Simulation summary

r²SCAN+rVV10 with HSE06 band edges predicts that As_S in hafnium trisulphide (HfS3) (Cmcm, No. 63) (Wyckoff position 8g (0.2, 0.91, 0.25)) has a unpaired electrons (charge +3) of 0.00, a unpaired electrons (charge +2) of 1, a unpaired electrons (charge +1) of 0.00, a unpaired electrons (charge 0) of 1 and a unpaired electrons (charge -1) of 0.00. r²SCAN with HSE06 band edges gives C_N in Mg3MoN4 (Pmn21, No. 31) (Wyck. 4b, frac. coords. 0.23 0.68 0.6) a transition level above valence band (+1/0) of 0.98 eV, a transition level below conduction band (+1/0) of 3.28 eV, a transition level above valence band (0/-1) of 1.72 eV and a transition level below conduction band (0/-1) of 2.53 eV. r²SCAN with HSE06 band edges gives La_Ti in La2TiO5 (Pnma, No. 62) (defect formation energy minimized over growth conditions) a formation energy with Fermi level at valence band top (charge +2) of 1.17 eV and a formation energy with Fermi level at valence band top (charge -1) of 3.25 eV. HSE06 gives the (100) BiSc3S6 surface (P21/m, No. 11) (top layer S, then Sc and S, from the bulk band edges) an ionization potential of 6.11 eV. HSE06 predicts that the (11-20) Zn3GaAlSe6 surface (R3, No. 146) (top layer Se (out of Zn2Se3), then Zn, from the bulk band edges) has an ionization potential of 6.35 eV. HSE06 predicts that a random alloy of Sc2Te1.875S1.125 (Fddd) has a gaps to the conduction edge at other points (zone-boundary point k = (0, 1, 0)) of 0.83 eV. r²SCAN with HSE06 band edges gives Lu_Ta in lutetium orthotantalate (LuTaO4) (I41/a, No. 88) (remark: further charges may be stable) a transition level above valence band (0/-1) of 0.93 eV, a transition level below conduction band (0/-1) of 5.08 eV, a transition level above valence band (-1/-2) of 1.09 eV and a transition level below conduction band (-1/-2) of 4.92 eV. r²SCAN gives the (01-12) PdRhO2 surface (R-3m, No. 166) (top layer O, then PdRh) a tensile surface stress averaged over directions of 1.2 N/m. r²SCAN+rVV10 gives the (011) La5AuSe4 surface (Immm, No. 71) (top layer a half-occupied layer of Au, then La) a tensile surface stress averaged over directions of 0.7 N/m. r²SCAN predicts that Ba2BiIrO6 (P-1, No. 2) has a magnetic moment of 0.00 μB/atom. HSE06 predicts that the O_i–O_i pair in monoclinic gallium sesquioxide has a binding energy (positive if they attract) (O_i(+1) + O_i(+1) → O_i–O_i(+2)) of 0.01 eV, a binding energy (positive if they attract) (O_i(0) + O_i(0) → O_i–O_i(0)) of 0.25 eV and a binding energy (positive if they attract) (O_i(-2) + O_i(0) → O_i–O_i(-2)) of 1.05 eV. HSE06 gives the (01-120) surface of HgCd4S5 (R3m) (ending in HgCd4S5 over HgCd4S5, from the bulk band edges) an electron affinity of 4.86 eV. HSE06 gives the W_Mo–V_Mo pair in 2H-moly disulfide (P63/mmc, No. 194) a transition level above valence band (0/-1) of 0.21 eV, a transition level below conduction band (0/-1) of 1.22 eV, a transition level above valence band (-1/-2) of 0.73 eV and a transition level below conduction band (-1/-2) of 0.71 eV. r²SCAN with HSE06 band edges predicts that Ni_Al in Al2AsP (P-4m2, No. 115) has a zero phonon line (electron capture at charge 0) of 0.98 eV, a relaxation energy (electron capture at charge 0) of 0.22 eV, a mean phonon energy (electron capture at charge 0) of 36 meV, a lower bound on the Huang Rhys factor (electron capture at charge 0) of 6.2, a classical barrier to nonradiative capture (electron capture at charge 0) of 0.64 eV and an emission peak if radiative (electron capture at charge 0) of 0.76 eV. r²SCAN predicts that the (111) surface plane of tolovkite (IrSbS) (P213, No. 198) (top layer 3 S, then Sb) has a work function of 5.43 eV. r²SCAN gives the (100) Nb2FeB2 surface (P4/mbm, No. 127) (top layer Fe, then B) a work function of 4.31 eV. r²SCAN+rVV10 predicts that InAlSe3 (C2/m, No. 12) has a layer thickness between outermost nuclei of 8.45 Å, a layer spacing in the crystal of 10.39 Å and a shortest contact between layers of 3.86 Å. r²SCAN with HSE06 band edges gives H_i in Na4MgTeO6 (C2, No. 5) a zero phonon line (hole capture at charge 0) of 3.59 eV, a relaxation energy (hole capture at charge 0) of 1.48 eV, an emission peak if radiative (hole capture at charge 0) of 2.11 eV and an emission width at 300 K (hole capture at charge 0) of 0.78 eV. HSE06 gives the (010) surface of Ba2P7Br (P21/m) (ending in half a plane of P over P, Ba2P3Br, P, 2 P and P, from the bulk band edges) an ionization potential of 5.16 eV. r²SCAN with HSE06 band edges predicts that V_Cd in Cd2Si2AsP3 (C2, No. 5) (defect formation energy minimized over growth conditions) has a formation energy with Fermi level at valence band top (charge +2) of 2.55 eV, a formation energy with Fermi level at valence band top (charge +1) of 3.28 eV, a formation energy with Fermi level at valence band top (charge -1) of 3.17 eV and a formation energy with Fermi level at valence band top (charge -2) of 3.53 eV. r²SCAN predicts that the (10-10) Pd2In3 surface (P-3m1, No. 164) (top layer In, then PdIn) has a work function of 4.15 eV. r²SCAN with HSE06 band edges predicts that Zn vacancy in Zn4P6ON12 (I-43m) has a unpaired electrons (charge +2) of 0.00, a unpaired electrons (charge 0) of 2, a unpaired electrons (charge -1) of 1 and a unpaired electrons (charge -2) of 0.00. r²SCAN with HSE06 band edges predicts that S on O's site in pyrite-type SnO2 (Pa-3) (in the growth that favours it most) (remark: further charges may be stable) has a formation energy with Fermi level at valence band top (charge +4) of -4.25 eV, a formation energy with Fermi level at valence band top (charge +3) of -2.46 eV, a formation energy with Fermi level at valence band top (charge +2) of -1.71 eV, a formation energy with Fermi level at valence band top (charge +1) of 0.74 eV and a formation energy with Fermi level at valence band top (charge 0) of 2.69 eV. r²SCAN+rVV10 with HSE06 band edges predicts that S vacancy in Rb3Pr3P4S16 (P-1) (site 2i at 0.27 0.08 0.7) (remark: further charges may be stable) has a zero phonon line (electron capture at charge +1) of 2.40 eV, a relaxation energy (electron capture at charge +1) of 1.04 eV, a mean phonon energy (electron capture at charge +1) of 38 meV, a lower bound on the Huang Rhys factor (electron capture at charge +1) of 27.2, a classical barrier to nonradiative capture (electron capture at charge +1) of 0.44 eV and an emission peak if radiative (electron capture at charge +1) of 1.36 eV.